DFT results

With optB86b-vdW, we obtain for HfZr3B4 in Cm (remark: doubtful: it includes the strain energy of another functional's geometry) an energy of mixing ΔE<sub>mix</sub> (reference states: HfB and ZrB, both in space group Cmcm) of 2.500 meV atom⁻¹. With RPA@r2SCAN, we obtain for ordered Hf<sub>0.75</sub>Zr<sub>0.25</sub>B in Cm, no. 8 an energy of mixing ΔE<sub>mix</sub> (reference states: HfB and ZrB, both in space group Cmcm) of -0.680 meV atom⁻¹.